DFT results

formula  space group  method  remark  formation energy [eV per atom]
SrGa2Si2  P-3m1  DFT (r2SCAN)  -  -0.3
Ga6P2As3Sb  P-4m2  r2SCAN+D3(BJ)-ATM+SOC  -  -0.4
W<sub>3</sub>TiC<sub>2</sub>Si<sub>2</sub>  P3m1  PBEsol+SOC  doubtful: it includes the strain energy of another functional's geometry  -0.2
Sr<sub>2</sub>Zn<sub>3</sub>Al  P-6m2  DFT-LDA  -  -0.2
TaHfRu6  P4/mmm  r2SCAN+SOC  -  -0.2
Na<sub>2</sub>HOCl  P2<sub>1</sub>/m  DFT (PBEsol)  -  -1.6
ordered Mg<sub>0.5</sub>Hg<sub>0.5</sub>O  Pmmn  PBEsol+D3(BJ)  doubtful: it includes the strain energy of another functional's geometry  -1.5
LuNi4Ga  F-43m  PET-OMat-S (machine-learned potential)  -  -0.4
LiCuInAlS4  I-4  hybrid DFT (HSE06)  -  -1.0
CaZn<sub>4</sub>Se<sub>5</sub>  I-4m2  SCAN  doubtful: it includes the strain energy of another functional's geometry  -1.0
Ga<sub>4</sub>As<sub>2</sub>PSb  I-4  PET-OMAD-S+D3(BJ) (machine-learned potential)  -  -0.2
Sr2HfSe4  Pbam  AM05  doubtful: it includes the strain energy of another functional's geometry  -1.7